Calculated properties

SiC(CH3)(CHC(CH3)(O))(O)/Rh(100); rev-vdW-DF2 (remark: this method missed its lab check); formation energy (against CH4(g), H2O(g), SiH4(g) and H2(g)) 2.88 eV
O interstitial defect near the interface between SiO2 and the underlying Si3N4, position 1.4 Å into a-Si3N4 from interface 2, 2 Si nearest neighbours at charge +2, 2 Si nearest neighbours at charge -2, E_F at the top of the a-Si3N4 valence band, chemical potential set by O2 molecules; HISS (remark: one site in one model; includes a wider rearrangement of the stack; its depth differs with its charge; not checked against measurements); formation energy (charge +1) -1.47 eV
silicon substituting for gallium near the interface of amorphous Al2O3 on amorphous InGa3Zn2O8, 0.3 Å into the amorphous InGa3Zn2O8 from interface 1, at a site bonded to 4 O, Fermi level at the VBM of amorphous InGa3Zn2O8, against Si and α-Ga; HSE (remark: one site in one model; a hybrid's energy for a metal is a doubtful reference; not checked against measurements); formation energy (charge +1) -5.03 eV
Cl interstitial in amorphous Ga-Zn-O (Ga:Zn = 2:1), at a site where it rests at charge -1 as a chloride ion, with Cl bonded to Ga at 2.21 Å, Fermi level at the conduction band minimum, against ½Cl2; r²SCAN (remark: a learned potential made the glass; not checked against measurements; one site in one model); formation energy (charge -1) -1.84 eV
vacant oxygen site near the boundary between the Al2O3 overlayer and arsenic-terminated In0.5Ga0.5As(001), 4.6 Å into the amorphous Al2O3 from interface 2, the lower As-terminated (001) face of In0.5Ga0.5As against Al2O3, at a site bonded to 3 Al, Fermi level at the VBM of In0.5Ga0.5As, against O2 molecules; r²SCAN (remark: one site in one model; not checked against measurements); formation energy (charge 0) 6.60 eV
O interstitial in amorphous Ga-Zn-O (Ga:Zn = 1:2), where the defect of charge 0 is a peroxide species, first O coordinated to Ga at 1.86 Å and Zn at 2.09 Å, second to Zn at 1.91 and 2.12 Å, E_F at the bottom of the conduction band, with respect to 1/2 O2; r²SCAN (remark: a learned potential made the glass; not checked against measurements, and a related check on crystals missed; one site in one model); formation energy (charge 0) 1.02 eV; formation energy (charge -2) -1.33 eV
atomic H on NiSi2(111), Si termination, precovered by 7.8 H per nm², supercell area of 1.15 nm²; r²SCAN+rVV10//rev-vdW-DF2 (remark: the same calculation in rev-vdW-DF2 missed its lab check on clean surfaces); formation energy (against H2(g)) 0.02 eV; change in adsorption energy from the clean surface (positive if weaker) 0.43 eV
SiH3 adsorbed on Ni-terminated δ-Ni2Si(100) (axes b < a < c) precovered with 2.9 PF3 per nm², supercell area of 1.05 nm²; optB88-vdW//rev-vdW-DF2 (remark: the same calculation in rev-vdW-DF2 missed its lab check on clean surfaces; the layer rearranges into a higher form than its reference, and a lower one may exist); formation energy (against SiH4(g) and H2(g)) -1.43 eV; change in adsorption energy from the clean surface (positive if weaker) 0.20 eV